At the TASK on r2SCAN geometries level, 4H-SiC (P63mc) with O on 6.25% of the Si sites (3.0×10²¹ cm⁻³) (periodic array of neutral dopants, site beside 4 C (quasi-cubic), at the undoped r2SCAN lattice, site symmetry m, no spin-orbit coupling) (remark: not checked against measurements; the structure may be peculiar to so small a cell; another form is close in energy, and other methods may prefer it; the valence band edge is ill-defined) shows a theoretical mean energy of the impurity band in the gap (above the valence band edge) of 0.24 eV, a theoretical bottom of the impurity band in the gap (above the valence band edge) of -0.04 eV, a theoretical top of the impurity band in the gap (above the valence band edge) of 0.58 eV, a filling of the impurity band in the gap of 100 %, a share on O of the impurity band in the gap of 35 % and a share on O's neighbors of the impurity band in the gap of 25 %.
At the HSE06 on r2SCAN+rVV10 geometries level, 2H-WSe2 (P63/mmc) with Ru on 4.17% of the W sites (6.7×10²⁰ cm⁻³) (bulk layered crystal, periodic array of neutral dopants, at the undoped r2SCAN+rVV10 lattice, site symmetry mm2, no spin-orbit coupling) (remark: not checked against measurements; another form is close in energy, and other methods may prefer it) shows a theoretical mean energy of the impurity band in the gap (above the valence band edge) of 0.46 eV, a theoretical bottom of the impurity band in the gap (above the valence band edge) of 0.38 eV, a theoretical top of the impurity band in the gap (above the valence band edge) of 0.52 eV, a filling of the impurity band in the gap of 100 %, a share on Ru of the impurity band in the gap of 14 % and a share on Ru's neighbors of the impurity band in the gap of 12 %.
At the LAK on r2SCAN geometries level, cubic BN (F-43m) with Zn on 6.25% of the B sites (5.3×10²¹ cm⁻³) (periodic array of neutral dopants, at the undoped r2SCAN lattice, no spin-orbit coupling) (remark: not checked against measurements; its carriers are neither clearly free nor bound; the valence band edge is ill-defined) shows a theoretical mean energy of the impurity band in the gap (above the valence band edge) of 0.19 eV, a theoretical bottom of the impurity band in the gap (above the valence band edge) of -0.15 eV, a theoretical top of the impurity band in the gap (above the valence band edge) of 0.57 eV, a filling of the impurity band in the gap of 60 %, a share on Zn of the impurity band in the gap of 19 % and a share on Zn's neighbors of the impurity band in the gap of 41 %.
At the TASK on r2SCAN geometries level, β-phase Ga2O3 (C2/m) doped on Ga sites to B/(B + Ga) = 1.67 at.% (6.3×10²⁰ B atoms/cm³) (periodic neutral impurity centers of C_1h symmetry, 4 O in the first coordination shell, pristine r2SCAN lattice vectors, non-SOC calculation) (remark: not checked against measurements; another form is close in energy, and other methods may prefer it) shows a theoretical mean energy of the impurity band in the gap (above the valence band edge) of 0.20 eV, a theoretical bottom of the impurity band in the gap (above the valence band edge) of 0.18 eV, a theoretical top of the impurity band in the gap (above the valence band edge) of 0.21 eV, a filling of the impurity band in the gap of 100 %, a share on B of the impurity band in the gap of 0.0 % and a share on B's neighbors of the impurity band in the gap of 57 %.
According to HSE06 on r2SCAN geometries, germanium (space group Fd-3m) with a substitutional selenium concentration of 1.4×10²¹ atoms/cm³ (3.12 at.%) (neutral dopants on a regular lattice, r2SCAN cell of the dopant-free crystal, SOC off, L valley used for the CBM) (remark: not checked against measurements; its carriers are neither clearly free nor bound) has a theoretical mean energy of the impurity band in the gap (above the valence band edge) of 0.79 eV, a theoretical bottom of the impurity band in the gap (above the valence band edge) of 0.07 eV, a theoretical top of the impurity band in the gap (above the valence band edge) of 1.07 eV, a filling of the impurity band in the gap of 100 %, a share on Se of the impurity band in the gap of 10 % and a share on Se's neighbors of the impurity band in the gap of 38 %.
According to LAK on r2SCAN geometries, AlP:Si (F-43m, [Si] = 1.5×10²¹ cm⁻³, 6.25% of the P sublattice) (without spin-orbit coupling, periodic arrangement of neutral dopant atoms, undoped bulk r2SCAN cell dimensions) (remark: not checked against measurements; its carriers are neither clearly free nor bound; the valence band edge is ill-defined) has a theoretical mean energy of the impurity band in the gap (above the valence band edge) of 0.15 eV, a theoretical bottom of the impurity band in the gap (above the valence band edge) of -0.13 eV, a theoretical top of the impurity band in the gap (above the valence band edge) of 0.42 eV, a filling of the impurity band in the gap of 76 %, a share on Si of the impurity band in the gap of 24 % and a share on Si's neighbors of the impurity band in the gap of 18 %.
At the LAK on r2SCAN geometries level, In2O3 (Ia-3) with Br on 2.08% of the O sites (9.5×10²⁰ cm⁻³) (periodic array of neutral dopants, at the undoped r2SCAN lattice, no spin-orbit coupling) (remark: not checked against measurements) shows a theoretical mean energy of the impurity band in the gap (above the valence band edge) of 0.10 eV, a theoretical bottom of the impurity band in the gap (above the valence band edge) of 0.06 eV, a theoretical top of the impurity band in the gap (above the valence band edge) of 0.12 eV, a filling of the impurity band in the gap of 100 %, a share on Br of the impurity band in the gap of 9 % and a share on Br's neighbors of the impurity band in the gap of 2 %.
At the LAK on r2SCAN geometries level, Y-substituted AlN (P63mc, Al-site dopant fraction 2.78%, dopant concentration 1.3×10²¹ cm⁻³) (without spin-orbit coupling, periodic arrangement of neutral dopant atoms, undoped bulk r2SCAN cell dimensions) (remark: not checked against measurements) shows a theoretical mean energy of the impurity band in the gap (above the valence band edge) of 0.12 eV, a theoretical bottom of the impurity band in the gap (above the valence band edge) of 0.02 eV, a theoretical top of the impurity band in the gap (above the valence band edge) of 0.17 eV, a filling of the impurity band in the gap of 100 %, a share on Y of the impurity band in the gap of 22 % and a share on Y's neighbors of the impurity band in the gap of 45 %.
According to TASK on r2SCAN+rVV10 geometries, 2H-WSe2 (P63/mmc) containing 2.0×10²¹ cm⁻³ substitutional Re_W defects (12.5% of W sites) (no SOC, bulk layered, periodic neutral dopants at the undoped r2SCAN+rVV10 lattice constants, mm2 site) (remark: not checked against measurements; another form is close in energy, and other methods may prefer it; its carriers are neither clearly free nor bound) has a theoretical mean energy of the impurity band in the gap (above the valence band edge) of 1.11 eV, a theoretical bottom of the impurity band in the gap (above the valence band edge) of 0.68 eV, a theoretical top of the impurity band in the gap (above the valence band edge) of 1.54 eV, a filling of the impurity band in the gap of 50 %, a share on Re of the impurity band in the gap of 36 % and a share on Re's neighbors of the impurity band in the gap of 17 %.